Calculated properties

Q: What does HSE06 with 50% exact exchange give for Zn₂Ag₉K (I4₁/amd) (share: 50)?
A: The Eg (HSE06, α = 50%) is 0.00 eV.